Calculated properties

## wurtzite aluminum nitride, defect pair of Ge substituting for Al and a N vacancy defect, net spin 1 μB at charge -1 and 0 μB at charge -2, in a metastable form at charge -2
HSE06 results
remark: one charge is never the lowest (negative U); such barriers missed their lab check, and real ones can be far lower
classical electron-capture energy barrier from the crossing of the configuration-coordinate curves, initial charge -1: 0.07 eV
electron capture barrier from Marcus theory (initial charge state -1): 0.06 eV

## C in Fd-3m, B on C's site next to interstitial H, net spin 1 μB at charge -1 and 0 μB at charge -2
DD-r2SCAN results
remark: the pair isn't bound at some charges; such barriers missed their lab check, and real ones can be far lower
classical electron-capture energy barrier from the crossing of the configuration-coordinate curves, initial charge -1: 0.06 eV
electron capture barrier from Marcus theory (initial charge state -1): 0.07 eV

## α-gallium(III) nitride, defect pair of Be substituting for Ga and Mg substituting for Ga, net spin 1 μB at charge +1 and 0 μB at charge 0
HISS results
remark: one charge is never the lowest (negative U); the spin is unsure; such barriers missed their lab check, and real ones can be far lower
classical electron-capture energy barrier from the crossing of the configuration-coordinate curves, initial charge +1: 1.02 eV
electron capture barrier from Marcus theory (initial charge state +1): 0.76 eV
classical activation energy for hole capture at charge 0, from the CC diagram: 0.04 eV
Marcus barrier for hole capture in charge state 0: 0.03 eV

## rutile (titania), Ni substituting for Ti, net spin 1 μB at charge +1 and 0 μB at charge 0
HISS results
remark: one charge is never the lowest (negative U); the spin is unsure; the same atoms are lower as another defect; a lower electronic state was found; depends on the cell's size; such barriers missed their lab check, and real ones can be far lower
classical electron-capture energy barrier from the crossing of the configuration-coordinate curves, initial charge +1: 1.66 eV

## zinc-blende ZnS in F-43m, S vacancy defect, net spin 1 μB at charge +1 and 0 μB at charge 0
DD-r2SCAN results
remark: one charge is never the lowest (negative U); one vibration describes it poorly; such barriers missed their lab check, and real ones can be far lower
classical electron-capture energy barrier from the crossing of the configuration-coordinate curves, initial charge +1: 0.42 eV
electron capture barrier from Marcus theory (initial charge state +1): 0.21 eV
Marcus barrier for hole capture in charge state 0: 0.01 eV

## m-hafnium dioxide, defect pair of F substituting for O and Lu substituting for Hf, on the O site with 3 Hf neighbours at a mean 2.08 Å, net spin 0 μB at charge 0 and 1 μB at charge -1
HSE06 results
remark: depends on the cell's size; from an extrapolated curve; such barriers missed their lab check, and real ones can be far lower
classical electron-capture energy barrier from the crossing of the configuration-coordinate curves, initial charge 0: 0.18 eV
electron capture barrier from Marcus theory (initial charge state 0): 0.20 eV

## monoclinic zirconium oxide, Be substituting for Zr, net spin 0 μB at charge 0 and 1 μB at charge -1, in a metastable form at charge -1
HISS results
remark: it has rearranged away from the named sites; the same atoms are lower as another defect; a lower electronic state was found; one charge is never the lowest (negative U); one vibration describes it poorly; from an extrapolated curve; such barriers missed their lab check, and real ones can be far lower
classical electron-capture energy barrier from the crossing of the configuration-coordinate curves, initial charge 0: 0.10 eV
electron capture barrier from Marcus theory (initial charge state 0): 0.02 eV

## B4 zinc(II) oxide, Tc substituting for Zn, net spin 2 μB at charge +3 and 1 μB at charge +2
DD-r2SCAN results
remark: the spin is unsure; from an extrapolated curve; such barriers missed their lab check, and real ones can be far lower
classical electron-capture energy barrier from the crossing of the configuration-coordinate curves, initial charge +3: 0.13 eV

## zinc-blende aluminum arsenide in F-43m, H interstitial defect, net spin 0 μB at charge +1 and 1 μB at charge 0
HISS results
remark: one charge is never the lowest (negative U); one vibration describes it poorly; such barriers missed their lab check, and real ones can be far lower
classical activation energy for hole capture at charge 0, from the CC diagram: 0.00 eV

## HfZrO4 in Pc, Fe on Hf's site, net spin 5 μB at charge -1 and 4 μB at charge -2
HSE06 results
remark: from an extrapolated curve; such barriers missed their lab check, and real ones can be far lower
classical electron-capture energy barrier from the crossing of the configuration-coordinate curves, initial charge -1: 0.45 eV

## diamond cubic silicon, defect pair of substitutional Pt and a Li interstitial defect, net spin 0 μB at charge +1 and 1 μB at charge 0
DD-r2SCAN results
remark: the spin is unsure; from an extrapolated curve; such barriers missed their lab check, and real ones can be far lower
classical electron-capture energy barrier from the crossing of the configuration-coordinate curves, initial charge +1: 1.11 eV

## bixbyite indium sesquioxide in Ia-3, Te substituting for O, net spin 0 μB at charge +6 and 1 μB at charge +5, in a metastable form at charge +6
r²SCAN results
remark: it has rearranged away from the named sites; a lower state was found; one charge is never the lowest (negative U); an unsure charge correction; one vibration describes it poorly; from an extrapolated curve; such barriers missed their lab check, and real ones can be far lower
classical electron-capture energy barrier from the crossing of the configuration-coordinate curves, initial charge +6: 0.04 eV
electron capture barrier from Marcus theory (initial charge state +6): 0.01 eV

## theta-aluminium oxide, H interstitial defect, net spin 0 μB at charge +1 and 1 μB at charge 0
HISS results
remark: one charge is never the lowest (negative U); the carrier changes its orbital on the way; such barriers missed their lab check, and real ones can be far lower
classical activation energy for hole capture at charge 0, from the CC diagram: 0.22 eV

## β-Si3N4 in P63/m, C on Si's site next to C on Si's site, net spin 0 μB at charge -2 and 1 μB at charge -3, in a metastable form at charge -2
HSE06 results
remark: it has rearranged away from the named sites; one charge is never the lowest (negative U); the carrier changes its orbital on the way; one vibration describes it poorly; from an extrapolated curve; such barriers missed their lab check, and real ones can be far lower
classical electron-capture energy barrier from the crossing of the configuration-coordinate curves, initial charge -2: 0.18 eV

## zinc-blende gallium(III) arsenide, defect pair of an As vacancy defect and a H interstitial defect, net spin 1 μB at charge -1 and 0 μB at charge -2
HISS results
remark: one charge is never the lowest (negative U); the same atoms are lower as another defect; one vibration describes it poorly; such barriers missed their lab check, and real ones can be far lower
classical electron-capture energy barrier from the crossing of the configuration-coordinate curves, initial charge -1: 0.17 eV

## wurtzite BeO in P63mc, B on Be's site, net spin 0 μB at charge -3 and 1 μB at charge -4, in a metastable form at charge -3
HSE06 results
remark: the same atoms are lower as another defect; an unsure charge correction; such barriers missed their lab check, and real ones can be far lower
classical electron-capture energy barrier from the crossing of the configuration-coordinate curves, initial charge -3: 0.07 eV
electron capture barrier from Marcus theory (initial charge state -3): 0.04 eV

## zircon (ZrSiO4), H interstitial defect, net spin 1 μB at charge 0 and 0 μB at charge -1, in a metastable form at charge 0
HSE06 results
remark: one charge is never the lowest (negative U); one vibration describes it poorly; such barriers missed their lab check, and real ones can be far lower
classical electron-capture energy barrier from the crossing of the configuration-coordinate curves, initial charge 0: 0.07 eV
electron capture barrier from Marcus theory (initial charge state 0): 0.10 eV
classical activation energy for hole capture at charge -1, from the CC diagram: 0.55 eV
Marcus barrier for hole capture in charge state -1: 0.16 eV

## 4H-silicon carbide, defect pair of Be substituting for Si and Mg substituting for Si, on the hexagonal site of Si and the hexagonal site of Si, net spin 2 μB at charge 0 and 1 μB at charge -1, in a metastable form at charge -1
r²SCAN results
remark: the spin is unsure; from an extrapolated curve; such barriers missed their lab check, and real ones can be far lower
classical activation energy for hole capture at charge -1, from the CC diagram: 0.07 eV

## β-gallia in C2/m, defect pair of Ca substituting for Ga and a Ga vacancy defect, on the Ga site with 4 O neighbours at a mean 1.84 Å and the Ga site with 4 O neighbours at a mean 1.84 Å, net spin 3 μB at charge +3 and 4 μB at charge +2
DD-r2SCAN results
remark: it has rearranged away from the named sites; the same atoms are lower as another defect; the spin is unsure; one charge is never the lowest (negative U); one vibration describes it poorly; the host also self-traps holes; such barriers missed their lab check, and real ones can be far lower
classical activation energy for hole capture at charge +2, from the CC diagram: 0.40 eV

## low quartz (silicon dioxide), defect pair of Ge substituting for Si and a Na interstitial defect, net spin 1 μB at charge 0 and 0 μB at charge -1, in a metastable form at charge 0
DD-r2SCAN results
remark: it has rearranged away from the named sites; one charge is never the lowest (negative U); such barriers missed their lab check, and real ones can be far lower
classical electron-capture energy barrier from the crossing of the configuration-coordinate curves, initial charge 0: 1.67 eV
electron capture barrier from Marcus theory (initial charge state 0): 1.79 eV

## cubic Sc2O3 in Ia-3, N on O's site, net spin 2 μB at charge +3 and 1 μB at charge +2
r²SCAN results
remark: one charge is never the lowest (negative U); such barriers missed their lab check, and real ones can be far lower
classical electron-capture energy barrier from the crossing of the configuration-coordinate curves, initial charge +3: 1.88 eV
classical activation energy for hole capture at charge +2, from the CC diagram: 0.11 eV

## boron nitride (BN) in F-43m, Mn substituting for B, net spin 1 μB at charge +1 and 2 μB at charge 0, in a metastable form at charge 0
DD-r2SCAN results
remark: a lower electronic state was found; a real capture probably passes through an excited state; such barriers missed their lab check, and real ones can be far lower
classical activation energy for hole capture at charge 0, from the CC diagram: 1.42 eV
Marcus barrier for hole capture in charge state 0: 1.15 eV

## IGZO (InGaZnO4) in P2/m, defect pair of Hf substituting for In and a Ga vacancy defect, with its cations ordered, on the In site with 6 O neighbours at a mean 2.19 Å, net spin 0 μB at charge +2 and 1 μB at charge +1, in a metastable form at charge +2 and +1
DD-r2SCAN results
remark: the same atoms are lower as another defect; the spin is unsure; may be a broken-symmetry spin state; the carrier changes its orbital on the way; from an extrapolated curve; such barriers missed their lab check, and real ones can be far lower
classical activation energy for hole capture at charge +1, from the CC diagram: 0.02 eV

## cubic yttrium(III) oxide in Ia-3, Cu substituting for Y, on the Y site with 6 O neighbours at a mean 2.28 Å, net spin 1 μB at charge +1 and 2 μB at charge 0, in a metastable form at charge 0
DD-r2SCAN results
remark: the host also self-traps holes; from an extrapolated curve; such barriers missed their lab check, and real ones can be far lower
classical activation energy for hole capture at charge 0, from the CC diagram: 0.04 eV

## diamond-cubic germanium in Fd-3m, defect pair of substitutional N and substitutional Sn, net spin 1 μB at charge 0 and 0 μB at charge -1
r²SCAN results
remark: one vibration describes it poorly; from an extrapolated curve; such barriers missed their lab check, and real ones can be far lower
classical activation energy for hole capture at charge -1, from the CC diagram: 0.03 eV

## tetragonal strontium titanium oxide, Pd substituting for Ti, net spin 1 μB at charge -1 and 2 μB at charge -2
HISS results
remark: the carrier changes its orbital on the way; depends on the cell's size; may include a distortion of the host itself; such barriers missed their lab check, and real ones can be far lower
classical electron-capture energy barrier from the crossing of the configuration-coordinate curves, initial charge -1: 0.00 eV
electron capture barrier from Marcus theory (initial charge state -1): 0.00 eV
Marcus barrier for hole capture in charge state -2: 0.26 eV

## rutile stannic oxide, Re substituting for Sn, net spin 2 μB at charge +1 and 3 μB at charge 0
DD-r2SCAN results
remark: such barriers missed their lab check, and real ones can be far lower
classical electron-capture energy barrier from the crossing of the configuration-coordinate curves, initial charge +1: 0.01 eV
electron capture barrier from Marcus theory (initial charge state +1): 0.01 eV
Marcus barrier for hole capture in charge state 0: 0.92 eV

## ceria (cerium(IV) oxide) in Fm-3m, Sc substituting for Ce, net spin 3 μB at charge +2 and 2 μB at charge +1
DD-r2SCAN results
remark: the same atoms are lower as another defect; from an extrapolated curve; such barriers missed their lab check, and real ones can be far lower
classical electron-capture energy barrier from the crossing of the configuration-coordinate curves, initial charge +2: 0.51 eV
electron capture barrier from Marcus theory (initial charge state +2): 0.69 eV
classical activation energy for hole capture at charge +1, from the CC diagram: 0.01 eV
Marcus barrier for hole capture in charge state +1: 0.04 eV